Calculated properties

LuScCCl2 in P2/m | r²SCAN+D3(BJ) | mean Lu–neighbor distance (6 nearest neighbors) 2.527 Å | mean Sc–neighbor distance (6 nearest neighbors) 2.492 Å